m-HfO2, Li_i-Ca_Hf, charge 0, spin 1/2, about C1 symmetry, nucleus: O with 3 Hf at 2.11 to 2.15 Å and 1 O at 2.29 Å, 2.29 Å from the atom with the most spin | HSE06 hybrid DFT (remark: this charge is never the stable one) | l = 1 component of the spin population in the atom's PAW sphere: 0.327 electrons
ZnO in the rock-salt structure with Be occupying 1 of the 16 Zn sites in the cell, R3m structure at its equilibrium lattice parameters | DD-PBE0 on r2SCAN+rVV10 geometries (remark: not checked against measurements) | computed band gap: 3.01 eV